ordered Si0.5Ge0.5 (space group C2), neutral Ge vacancy (site 3 of 3), supercell size: 30 atoms, chemical potential limit: Ge-rich by GGA-PBEsol => energy of formation 3.04 eV
AlI4Tl (space group P2_1/c), neutral I vacancy (site 2 of 4), 24-atom supercell, elemental reference states by DFT-LDA (remark: doubtful: it includes the strain energy of another functional's geometry) => energy of formation 3.07 eV
C2Ge2Si3 (space group Cm), neutral antisite C on the Ge sublattice (site 1 of 4), 42-atom supercell, elemental reference states by r2SCAN+SOC (remark: doubtful: it includes the strain energy of another functional's geometry) => energy of formation -1.43 eV
CuMoTi6 (space group I4/mmm), neutral Mo vacancy, 32-atom supercell, elemental reference states by vdW-DF-cx (remark: doubtful: it includes the strain energy of another functional's geometry) => energy of formation 1.61 eV
Nb3Ti (space group Fm-3m), neutral Nb vacancy (next to 4 Nb and 4 Ti), supercell size: 32 atoms, chemical potential limit: Ti-rich by r2SCAN+SOC (remark: doubtful) => energy of formation 2.29 eV
Cu2Ga2Y (space group I4/mmm), neutral antisite Y on the Ga sublattice, 25-atom supercell, elemental reference states by DFT-LDA (remark: doubtful: it includes the strain energy of another functional's geometry) => energy of formation 1.44 eV
MgNiSc (space group P4/mmm), neutral Ni vacancy, 24-atom supercell, elemental reference states by r2SCAN meta-GGA => energy of formation 1.19 eV
Au2Cu3Pt (space group C2/m), neutral antisite Cu on the Pt sublattice, 36-atom supercell, elemental reference states by HSE06 hybrid DFT (remark: doubtful: it includes the strain energy of another functional's geometry) => energy of formation 0.34 eV
Ba2Ge4Rh5 (space group Fmmm), neutral antisite Rh on the Ge sublattice, 33-atom supercell, elemental reference states by GGA-PBEsol => energy of formation 2.15 eV
Pd2Zn7Zr3 (space group C2/m), neutral Zr vacancy (20-fold site), 36-atom supercell, elemental reference states by GGA-PBEsol => energy of formation 3.83 eV
MoRuVW (space group F-43m), neutral Mo vacancy, 32-atom supercell, elemental reference states by GGA-PBEsol => energy of formation 2.25 eV
Pt3In (space group P63/mmc), neutral Pt-on-In antisite, 24-atom cell, In-rich by HSE06 hybrid DFT (remark: doubtful: it includes the strain energy of another functional's geometry) => energy of formation 3.25 eV
AgAl3Cu (space group I4mm), neutral Ag vacancy, 45-atom supercell, elemental reference states by MACE-MPA-0 (machine-learned potential) => energy of formation 0.33 eV
NiSi8Ti4Zr3 (space group Pm), neutral Zr vacancy (site 2 of 3), 32-atom supercell, elemental reference states by r2SCAN+SOC (remark: doubtful: it includes the strain energy of another functional's geometry) => energy of formation 3.48 eV
C3N5Ti8 (space group P-1), neutral N vacancy (site 1 of 3), 32-atom supercell, elemental reference states by r2SCAN+rVV10 => energy of formation 3.27 eV
ordered Hf0.2Ti0.8S2 (space group P-3m1), neutral S vacancy (site 2 of 5), 60-atom supercell, elemental reference states by r2SCAN+rVV10 => energy of formation 3.07 eV
CoNiZnZr (space group F-43m), neutral antisite Ni on the Co sublattice, 32-atom supercell, elemental reference states by MACE-MPA-0 (machine-learned potential) => energy of formation -0.30 eV
Ca2SnGeTe4 (space group P2/m), neutral Te-on-Ge antisite, 32-atom cell, from the pure elements by GGA-PBEsol => energy of formation 1.56 eV
FeLa2NaO6 (space group R-3), neutral H interstitial defect, 30-atom supercell, elemental reference states by r2SCAN+rVV10 => energy of formation -0.14 eV
CN5NbTi5 (space group P3m1), neutral antisite C on the N sublattice (site 1 of 5), 48-atom supercell, elemental reference states by vdW-DF3-opt2 (remark: doubtful: it includes the strain energy of another functional's geometry) => energy of formation 1.93 eV
AuGaSc (space group P-6m2), neutral antisite Au on the Ga sublattice, 36-atom supercell, elemental reference states by rev-vdW-DF2 (remark: doubtful: it includes the strain energy of another functional's geometry) => energy of formation 0.30 eV
Hf5N6Ti (space group P2/m), neutral antisite Ti on the Hf sublattice (site 3 of 3), 24-atom supercell, elemental reference states by HSE06 hybrid DFT (remark: doubtful: it includes the strain energy of another functional's geometry) => energy of formation 0.12 eV
Al2B2P3Sb (space group R3m), neutral antisite Sb on the P sublattice (site 3 of 3), 32-atom supercell, elemental reference states by PBEsol+D3(BJ) (remark: doubtful: it includes the strain energy of another functional's geometry) => energy of formation 0.24 eV
Zr3GeN2 (space group P63/mmc), neutral N-on-Ge antisite, 36-atom cell, from the pure elements by MACE-MPA-0 (machine-learned potential) => energy of formation 0.14 eV